* Li2AgAuTiS4 [I222]: r2SCAN mean distance from Au to its 4 nearest neighbours 2.514 Å
* Ca2AgAuCu2Si4 [C222]: r2SCAN mean distance from Au to its 4 nearest neighbours 2.480 Å